Simulation summary

1. ordered AlSb<sub>0.125</sub>As<sub>0.875</sub> (No. 216), Mg substitutional on Al: the study of a defect (r2SCAN, against HSE06's band edges, with one trapped carrier's self-interaction removed) energy of formation of the defect with the Fermi energy at the gap centre, in the growth limit that favours it 0.82 eV, mid-gap defect formation energy minimised over sites and allowed chemical potentials 0.46 eV